Q: What does PBEsol+D3 give for Al2In2AsSb3 in Amm2 (remark: doubtful: it includes the strain energy of another functional's geometry)?
A: The enthalpy of mixing ΔH_mix from the Amm2 end members Al4AsSb3 and In4AsSb3 is 4.998 meV atom⁻¹.